First-principles data

Task: estimate the rev-vdW-DF2 result for SnGeIn₂O₅ (P3m1).
Answer: photon energy at which the absorption coefficient reaches 10 μm⁻¹ 1.160 eV, reflectance at 589 nm 30.18 %, optical constant n at 589 nm 3.200, 589 nm extinction coefficient 0.832, optical constant n at 193 nm 1.528 and 193 nm extinction coefficient 1.383

Q: What does r2SCAN meta-GGA give for Ruddlesden-Popper ZrBa₂O₄ (+2% uniaxial strain parallel to [001])?
A: The photon energy at which the absorption coefficient reaches 10 μm⁻¹ is 4.634 eV, the reflectance at 589 nm is 12.71 %, the optical constant n at 589 nm is 2.108, the 589 nm extinction coefficient is 0.000, the optical constant n at 193 nm is 2.321 and the 193 nm extinction coefficient is 1.034.

Q: What does HSE06 hybrid DFT give for cubic perovskite PbSnO3 (Pm-3m)?
A: The photon energy at which the absorption coefficient reaches 10 μm⁻¹ is 4.766 eV, the reflectance at 589 nm is 15.21 %, the optical constant n at 589 nm is 2.278, the 589 nm extinction coefficient is 0.000, the optical constant n at 193 nm is 2.096 and the 193 nm extinction coefficient is 1.601.

Q: What does GGA-PBEsol give for YScO3 (Pnma) (+0.5% uniaxial strain along [100])?
A: The photon energy at which the absorption coefficient reaches 10 μm⁻¹ is 4.845 eV, the reflectance at 589 nm is 15.17 %, the optical constant n at 589 nm is 2.276, the 589 nm extinction coefficient is 0.000, the optical constant n at 193 nm is 2.576 and the 193 nm extinction coefficient is 1.234.

Q: What does GGA-PBEsol give for Au₂TlPO₄ (I-42m)?
A: The photon energy at which the absorption coefficient reaches 10 μm⁻¹ is 1.875 eV, the reflectance at 589 nm is 27.03 %, the optical constant n at 589 nm is 2.977, the 589 nm extinction coefficient is 0.710, the optical constant n at 193 nm is 1.978 and the 193 nm extinction coefficient is 1.369.

Q: What does HSE12s give for NiPtTi₂Si₂ (R3m)?
A: The photon energy at which the absorption coefficient reaches 10 μm⁻¹ is 1.830 eV, the reflectance at 589 nm is 51.27 %, the optical constant n at 589 nm is 5.696, the 589 nm extinction coefficient is 1.387, the optical constant n at 193 nm is 2.002 and the 193 nm extinction coefficient is 2.159.

Q: What does r2SCAN meta-GGA give for HfCa₂GeO₆ (I4/m)?
A: The photon energy at which the absorption coefficient reaches 10 μm⁻¹ is 6.051 eV, the reflectance at 589 nm is 11.38 %, the optical constant n at 589 nm is 2.018 and the 589 nm extinction coefficient is 0.000.

Q: What does GGA-PBEsol give for akimotoite (MgSiO₃) (biaxially strained by -3% in the (11-20) plane)?
A: The photon energy at which the absorption coefficient reaches 10 μm⁻¹ is 7.352 eV, the reflectance at 589 nm is 8.151 %, the optical constant n at 589 nm is 1.799, the 589 nm extinction coefficient is 0.000, the optical constant n at 193 nm is 2.075 and the 193 nm extinction coefficient is 0.013.
When unstrained MgSiO3 (clinoenstatite) is measured, the refractive index is 1.66 (at 589 nm, single listed index).

Task: estimate the GW (G₀W₀@r2SCAN) result for TaLaSrBaO₆ (Cm).
Answer: photon energy at which the absorption coefficient reaches 10 μm⁻¹ 5.986 eV, reflectance at 589 nm 11.32 %, optical constant n at 589 nm 2.014, 589 nm extinction coefficient 0.000, optical constant n at 193 nm 3.017 and 193 nm extinction coefficient 0.512

Q: What does r2SCAN meta-GGA give for Nb₂CdO₆ (C2/m) (biaxially strained by -3.6% in the (001) plane)?
A: The photon energy at which the absorption coefficient reaches 10 μm⁻¹ is 4.598 eV, the reflectance at 589 nm is 14.65 %, the optical constant n at 589 nm is 2.240, the 589 nm extinction coefficient is 0.000, the optical constant n at 193 nm is 2.192 and the 193 nm extinction coefficient is 1.431.

Q: What does DSH give for columbite-type SnO₂ (biaxially strained by -3% in the (100) plane)?
A: The photon energy at which the absorption coefficient reaches 10 μm⁻¹ is 5.831 eV, the reflectance at 589 nm is 9.042 %, the optical constant n at 589 nm is 1.860, the 589 nm extinction coefficient is 0.000, the optical constant n at 193 nm is 2.119 and the 193 nm extinction coefficient is 0.243.
Experiment gives unstrained SnO2 (tetragonal, P42/mnm) a refractive index of 1.997 (293 K).

Q: What does OFR2 give for InSbSSe₂ (P3m1) (-1% uniaxial strain parallel to [11-20])?
A: The photon energy at which the absorption coefficient reaches 10 μm⁻¹ is 1.637 eV, the reflectance at 589 nm is 45.88 %, the optical constant n at 589 nm is 4.020, the 589 nm extinction coefficient is 2.124, the optical constant n at 193 nm is 1.293 and the 193 nm extinction coefficient is 1.598.

Q: What does HSE06 hybrid DFT give for antifluorite Mg₂Ge (Fm-3m) (+2% uniaxial strain parallel to [001])?
A: The photon energy at which the absorption coefficient reaches 10 μm⁻¹ is 2.223 eV, the reflectance at 589 nm is 43.23 %, the optical constant n at 589 nm is 4.830, the 589 nm extinction coefficient is 0.211, the optical constant n at 193 nm is 0.671 and the 193 nm extinction coefficient is 2.325.
Experimentally, unstrained Mg2Ge (Fm-3m) has a refractive index of 3.73.

Task: estimate the GGA-PBEsol result for AlKSe₂ (I4/mcm) (biaxially strained by +1.2% in the (001) plane).
Answer: photon energy at which the absorption coefficient reaches 10 μm⁻¹ 3.698 eV, reflectance at 589 nm 19.11 %, optical constant n at 589 nm 2.553, 589 nm extinction coefficient 0.000, optical constant n at 193 nm 1.955 and 193 nm extinction coefficient 2.036

Task: estimate the RS-DDH result for AlAsSiS (P3m1).
Answer: photon energy at which the absorption coefficient reaches 10 μm⁻¹ 3.256 eV, reflectance at 589 nm 23.95 %, optical constant n at 589 nm 2.917, 589 nm extinction coefficient 0.000, optical constant n at 193 nm 2.244 and 193 nm extinction coefficient 1.998

Q: What does rVV10 give for C₃H₃BrO₂ (Cmc2₁) (under an applied pressure of 4 GPa)?
A: The photon energy at which the absorption coefficient reaches 10 μm⁻¹ is 2.602 eV, the reflectance at 589 nm is 17.18 %, the optical constant n at 589 nm is 2.416, the 589 nm extinction coefficient is 0.000, the optical constant n at 193 nm is 1.657 and the 193 nm extinction coefficient is 0.418.